DFT results

formula & space group & system & theory & remark & binding energy (of the most stable configuration found, positive if they attract) [eV] \\
\hline
ruthenium & No. 194 & Mg_Ru-C_i pair, 96-atom host supercell & PBEsol on rescaled r2SCAN geometries & not checked against measurements; the interaction reaches far, so further shells and periodic images may matter & 0.321 \\